Within r2SCAN+rVV10, the CaAg2Ge2 (100) surface [I4/mmm, #139] (8.6-Å-thick slab) is found to have a work function of 4.0 eV.